DFT results

| Formula | System | Method | Remark | Result |
|---|---|---|---|---|
| hydroxylated (1̄11) surface of monoclinic HfO₂ with 2.3 terminal and 2.3 bridging OH groups per nm² | C atom (bonded to H, 2 C and Ru; one of 5 alike) of intact adsorbed (2,4-dimethylpentadienyl)(ethylcyclopentadienyl)ruthenium, θ = 0.76 nm⁻² | PBEsol ΔSCF on r2SCAN+rVV10 geometries | not checked against measurements | core-level C 1s binding-energy shift (relative to C bonded to H, 2 C and Ru in gaseous Ru(EtCp)(dmpd), a mean over 5 such atoms) -0.05 eV |
| α-cristobalite SiO₂ (101) with silanol number α_OH = 4.9 nm⁻² (single silanols) | C atom (in C2H6OSSb; bonded to 2 H, O and C) of the adsorbed product of the step O-Sb(OEt)2* + H2S → O-Sb(OEt)(SH)* + EtOH (earlier: Sb(OEt)3 binds at O-H and loses OEt as EtOH), θ = 0.61 nm⁻² | HSE06 ΔSCF on r2SCAN+rVV10 geometries | not checked against measurements; the product may have lower forms; less sure, as electrons probably drifted into a level that the hole pulls down | core-level C 1s binding-energy shift (relative to C bonded to 2 H, O and C in gaseous Sb(OEt)3) 0.22 eV |